At the PBEsol at r²SCAN's lattice level, B on Al's site next to a vacancy of N in wurtzite AlN in P63mc (charge -1, C1 symmetry) shows an average distance between the defect B atom and 2 neighboring N atoms of 1.535 Å.